Computed values

thallium vanadium fluoride (Tl2VF6) [C2/m, No. 12] by r2SCAN+U → theoretical density 6.66 g/cm³, E_compound − E_competing phases -47 meV/atom
Mg-Cu compound MgCu [Pm-3m, No. 221] by r2SCAN → shear modulus μ 42 GPa, elastic modulus 106 GPa
Sr-La-Pb compound Sr3La2Pb3 [P6_3/mcm, No. 193] by r2SCAN → formation energy from the elements -0.73 eV per atom
niobium fluoride (NbF5) [C2/m, No. 12] by r2SCAN → net magnetization 0.00 μB per atom
rubidium manganese cobalt hydride (Rb2MnCoH6) [I4/mmm, No. 139] by r2SCAN → net magnetization 0.00 μB per atom
rubidium osmium oxide (Rb2OsO5) [P6_3/mmc, No. 194] by PBE → formation energy from the elements -1.39 eV per atom
lithium europium niobium oxide (Li2EuNb2O7) [I4/mmm, No. 139] by r2SCAN → atomic volume 11.8 Å³ per atom
sodium chromium hydride (NaCrH3) [Pnma, No. 62] by r2SCAN → theoretical density 2.61 g/cm³, atomization energy per atom 2.42 eV per atom, total DOS at the Fermi energy 0.06 per eV per atom